khatyrkite (copper dialuminide), Nb_Cu / PBEsol (remark: not checked against measurements) / change in defect formation energy at -1.5% volumetric strain under hydrostatic deformation: 146 meV / change in defect formation energy at +1.5% volumetric strain under hydrostatic deformation: -139 meV / ΔEf at -2% biaxial strain in the (001) plane: 244 meV / ΔEf at +2% biaxial strain in the (001) plane: -229 meV / formation energy relative to the unstrained crystal at -1% strain under [100] uniaxial stress: 35 meV / formation energy relative to the unstrained crystal at +1% strain under [100] uniaxial stress: -38 meV
ZrO2 (P42/nmc), F on O's site / r2SCAN with HSE06 band edges (remark: the host's gap may be too narrow; the carriers probably lie mostly on the host's atoms; this method missed its lab check) / (+/-) defect level above the top of the valence band: 5.36 eV / (+/-) defect level below the bottom of the conduction band: 0.35 eV
AlN in the NaCl (B1) structure containing 33.3% zinc and 16.7% tantalum on the metal sites, stress-free, Al24Zn16Ta8N48 SQS supercell, one configuration / PBEsol (remark: not checked against measurements) / unit-cell edge length a: 4.220 Å
the reactant complex of the gas-phase ligand exchange RuF5 + Zn(C2H5)2 → Ru(C2H5)F4 + Zn(C2H5)F, quartet / ωB97X-D3(BJ) (remark: spin-contaminated) / r(Zn–F) for the bond made in the reaction: 1.97 Å / MBO of the Zn–F bond that forms in the reaction: 0.34
AlN(10-10) with NH2 and H coadsorbed one per site on all first-layer Al and N atoms respectively, loss peak (mostly the scissor of NH2 bonded to Al) in the infrared difference spectrum (after less before, reacting groups only, field normal to the surface, 20 cm-1 line width) of the step N-H* + MoO2Cl2 → N-MoO2Cl* + HCl, 0.9 nm² surface cell / r2SCAN+rVV10 (remark: not checked against measurements; the product may have lower forms) / magnitude of the negative IR difference peak per cell, as the intensity of one line of equal height: 86 km/mol
amorphous SiO2 with 4.1 OH per 100 Å² of surface, B2H6 adsorbed, surface cell area 1.45 nm² / transition-state theory on rev-vdW-DF2//r2SCAN+rVV10 (remark: not checked against measurements; one patch of a glass that a learned potential made; the slab has a lower form) / activation energy of non-dissociative desorption at 250 °C (Arrhenius): 0.28 eV / 150 °C rate constant for desorption as the intact molecule, as log10(k/s⁻¹): 11.2 / 250 °C rate constant for desorption as the intact molecule, as log10(k/s⁻¹): 11.9 / 350 °C rate constant for desorption as the intact molecule, as log10(k/s⁻¹): 12.3 / 450 °C rate constant for desorption as the intact molecule, as log10(k/s⁻¹): 12.5
gas-phase dissociative ionization e⁻ + Ta(NtBu)(OH)2 → Ta(OH)2 + NtBu⁺ (rearranged) + 2 e⁻ / PBE0-D3(BJ)//ωB97X-D3(BJ) (remark: not checked against measurements; a ground state's spin is unsure) / thermochemical onset at 0 K: 11.66 eV
Σ5 (110)/(7-10)[001] asymmetric tilt grain boundary in bcc Ta / r²SCAN (remark: may depend on the cell's size) / r_max of interstitial sites (site centre to nearest nucleus): 2.26 Å
aqueous-phase [AgI(H2O)], singlet state, linear geometry / B3LYP-D4/C-PCM with 12 explicit outer waters / mean bond length ⟨Ag–I⟩: 2.662 Å / mean silver–oxygen distance for inner-sphere water ligands: 2.201 Å / hydrogen-bond number NHB (donor: solute, acceptor: outer waters): 2 / H-bond count with outer waters (solute as acceptor): 2
free pair of neutral chlorine and tellurium atoms, lowest-lying state found, taken as positive with the positive pole at Te / scalar-relativistic r2SCAN / permanent dipole moment (PDM) at R = 0.6 Å: -0.68 D / permanent dipole moment (PDM) at R = 0.7 Å: -0.30 D / permanent dipole moment (PDM) at R = 0.8 Å: 0.51 D / permanent dipole moment (PDM) at R = 0.9 Å: -1.05 D / permanent dipole moment (PDM) at R = 1 Å: -1.66 D / permanent dipole moment (PDM) at R = 1.1 Å: -2.19 D
amorphous Si3N4 with surface densities of 4.3 NH2 and 4.3 NH per nm², bis(ethylcyclopentadienyl)ruthenium adsorbed on a full inhibitor layer of methanesulfonic acid (bound by MeSO3H + NH2* → CH3SO3* + NH3; 3.4 per nm²), less one molecule per cell,, surface cell area 1.16 nm² / optB88-vdW//r2SCAN+rVV10 (remark: not checked against measurements; one patch of a glass that a learned potential made; the slab has a lower form) / energy of molecular adsorption, with negative values meaning bound: -1.13 eV
amorphous WO3 with 4.1 × 10¹⁴ OH/cm² (model of W native oxide), reaction O-H* + MoOCl4 → O-MoCl4(OH)*, 1.46 nm² supercell, gas pressure 10 Pa / transition-state theory on HSE06-D3(BJ)//r2SCAN+rVV10 (remark: r2SCAN+rVV10 missed its lab check on sticking probabilities; one patch of a glass that a learned potential made; other bonds change too; the saddle may be that of another motion; with estimated vibrations) / decadic logarithm of the rate coefficient in s⁻¹ for reaction out of the adsorbed state at 250 °C: 2.9
H-terminated Si(001)-(2×1) with nonrebonded SB steps, reaction SiCl2(g) + H* → SiHCl2* (insertion in a surface bond) at a surface Si atom at a step's edge, 4.73 nm² supercell / transition-state theory on ωB97M-V//r2SCAN+rVV10 (remark: not checked against measurements) / log10 of the rate coefficient in s⁻¹ for crossing the barrier out of the adsorbed state at 800 °C: 8.3 / log10 of the rate coefficient in s⁻¹ for crossing the barrier out of the adsorbed state at 1000 °C: 8.9
wurtzite-structure AlN with 8.33% of its cation sites occupied by Gd, film orientation (0001), -2% biaxial strain, single quasi-random Al44Gd4N48 supercell, lowest unconstrained path located for switching 48 formula units / HSE06 on r2SCAN+rVV10 geometries (remark: 4f levels left out) / calculated band gap (at the transition state): 4.52 eV
free pair of neutral xenon and lanthanum atoms, lowest potential curve found, separated-atom asymptote set to zero / scalar-relativistic Hartree-Fock (remark: not checked against measurements) / two-body interaction energy at 0.8 Å separation: 826.6 eV / two-body interaction energy at 0.9 Å separation: 538.5 eV / two-body interaction energy at 1 Å separation: 361.8 eV / two-body interaction energy at 1.1 Å separation: 252.6 eV / two-body interaction energy at 1.2 Å separation: 181.6 eV / two-body interaction energy at 1.3 Å separation: 132.9 eV
CH3CH(CH3)NCHCHNC(CH3)CH3(a) → CH3CH(CH3)NCHCHNC(CH2)CH3(a) + H(a) on NiAl(110)-Al/Ni / r2SCAN+rVV10//rev-vdW-DF2 (remark: the same calculation in rev-vdW-DF2 missed its lab check) / intrinsic activation energy of the surface step, from the adsorbed reactant: 0.91 eV
single Hf atom on free-standing ML 1T-PtSe2 with a top-bottom Se vacancy pair at the shortest possible separation / r2SCAN+rVV10 (remark: not checked against measurements; a trap on the path costs more to leave) / cross-layer diffusion barrier starting at the landing site: 1.06 eV
polar Pca2₁ Hf0.5Zr0.5O2 containing Zn on 6.25% of cation sites together with compensating O-site vacancies on 3.12% of O sites, stress-free, Hf15Zr15Zn2O62 SQS supercell, one configuration / r2SCAN+rVV10 / mass density ρ: 8.014 g/cc / effective frequency of the polar lattice vibrations: 298 cm⁻¹
Al–amidinate bond cleavage on Al/Co-terminated CoAl(110) (Al(iPr-amd)(CH3)* → Al(CH3)* + iPr-amd*), iPr-amd: N,N'-diisopropylacetamidinate / optB88-vdW//rev-vdW-DF2 (remark: this method puts whole depositions too far uphill) / reaction energy with each species adsorbed separately: 0.06 eV
the aqueous conversion of [Zr(NO3)(OH)3(H2O)2] (distorted octahedral, singlet, ligand bound by 1 O) to [Zr(NO3)(OH)3(H2O)3] (capped octahedral, singlet, ligand bound by 1 O), balanced by liquid water; ligand, in any protonation state: nitrate / PBE0-D3(BJ)/SMD//B3LYP-D4 with no outer waters (remark: not checked against measurements) / ΔG° at 25 °C: 30.7 kJ mol⁻¹
symmetric Σ5 [001] tilt grain boundary on the (310) plane of CsCl-type RuAl containing Co in place of Al, solute concentration per unit boundary area: 1.18 nm⁻² / r2SCAN + Landauer transport (remark: this method missed its lab check on pure metals' clean boundaries; the functionals differ widely on the added resistance; what a magnetic solute adds depends strongly on the functional; may not be converged) / increase in resistance-area product over the clean boundary: 0.14 fΩ m² / RA: 2.53 fΩ m² / average electron reflection coefficient: 76.8 % / Landauer G/A: 0.3032 ×10¹⁵ S/m²
CH3NH2/W(110) adsorption system / detailed balance with unit sticking on RPBE//rev-vdW-DF2 (remark: the same calculation in rev-vdW-DF2 missed its lab check on binding energies) / lg(k_des/s⁻¹) at T = 200 °C: 9.4 / lg(k_des/s⁻¹) at T = 300 °C: 10.6 / lg(k_des/s⁻¹) at T = 400 °C: 11.4
Ge(100)-(2×1), with one OH and one H on each dimer, and every OH on the same side of the row, gain peak (mostly the twist of CH2 bonded to C and N) in the infrared difference spectrum (after less before, reacting groups only, field normal to the surface, 20 cm-1 line width) of the step O-H* + Hf(NEtMe)4 → O-Hf(NEtMe)3* + HNEtMe, 1.3 nm² cell / r2SCAN+rVV10 (remark: the product may have lower forms) / harmonic wavenumber: 1332 cm⁻¹
gas-phase DEA reaction CHF=CF + e⁻ → C2F2 + H⁻, parent molecule: 1,2-difluorovinyl radical / B2GP-PLYP-D3(BJ)//ωB97X-D3(BJ) (remark: not checked against measurements) / thermochemical onset at 0 K: 2.12 eV
H2_ad → 2 H_ad on Ru(0001) with a preadsorbed H layer of 13.8 atoms nm⁻², supercell area of 1.02 nm² / r2SCAN+rVV10//rev-vdW-DF2 (remark: the same calculation in rev-vdW-DF2 missed its lab check on clean surfaces' barriers) / intrinsic activation energy of the surface step, from the adsorbed reactant: 0.00 eV / reverse reaction barrier with respect to separately adsorbed products: 0.80 eV / Ea,app (from the gas-phase reactant): -0.39 eV / difference in gas-referenced transition-state energy between the covered and clean surfaces (covered − clean): 0.28 eV
Si (Fd-3m) with Ga on 3.12% of the Si sites (1.5×10²¹ cm⁻³), periodic array of neutral dopants, at the undoped r2SCAN lattice, no spin-orbit coupling / r²SCAN (remark: the same calculation in HSE06 missed its lab check) / calculated bandgap shift of the undoped host with the same number of holes and a uniform compensating background: 0.032 eV / optical effective mass for the same hole doping modelled by a uniform neutralising background instead of dopants: 0.396 mₑ / bare plasma energy of the undoped host with the same number of holes in jellium: 2.32 eV
Ta single atom + V_S(top) in free-standing 1T-PtS2 monolayer / rev-vdW-DF2 on r2SCAN+rVV10 geometries (remark: not checked against measurements; may not be converged; a trap on the path costs more to leave; from below, a trap on the path costs more to leave; assumes that the spin changes freely) / penetration barrier from above, relative to the landing site: 3.72 eV / ΔE‡ for upward passage through the sheet, relative to the landing site on the lower face: 0.06 eV
calcium nickel germanide Ca4Ni4Ge3 (Cmcm), relaxed using the r2SCAN functional, a the shortest axis and c the longest / r²SCAN / ⟨vF⟩: 5.13 ×10⁵ m/s
tBuCOOH adsorbed on hydroxylated monoclinic HfO2(-111), with 2.3 terminal OH and 2.3 bridging OH per nm², non-dissociative adsorption, θ = 0.76 nm⁻² / r2SCAN+rVV10 (remark: at best metastable, as a reacted form is lower in r2SCAN+rVV10) / energy cost of deforming the surface to its adsorbed geometry: 0.50 eV / adsorbate distortion energy: 0.52 eV / interaction energy of adsorbate and substrate frozen in their adsorbed geometries: -2.77 eV / change in nonlocal dispersion energy on adsorption: -0.40 eV
elementary step CH3CHC* + * → CH2CHC* + H* on Rh(111) / optB88-vdW//rev-vdW-DF2 (remark: the same calculation in rev-vdW-DF2 missed its lab check) / intrinsic activation energy of the surface step, from the adsorbed reactant: 0.80 eV
gaseous AlF2(thf), name: difluoro(tetrahydrofuran)aluminium / ωB97M-V//ωB97X-D3(BJ) (remark: not checked against measurements) / adiabatic electron affinity (optimised anion fragmented but still loosely held together): 1.37 eV
one Ir atom on free-standing monolayer 1T-SnS2 with two S vacancies, one in each face and as close as they can be / r2SCAN+rVV10 (remark: this method missed its lab check) / binding energy at the most stable site, relative to the free atom (positive = bound): 7.25 eV / energy at the top of the pass-through barrier, relative to the atom far from the sheet: -4.95 eV / energy at the most stable site relative to bulk Ir: 0.33 eV / saddle-point energy for Ir permeation through the sheet, relative to bulk Ir: 2.64 eV / energy of the most strongly bound site measured from the adatom state on the pristine sheet: -1.58 eV / transition-state energy for passing through the sheet, relative to an adatom on the pristine sheet: 0.72 eV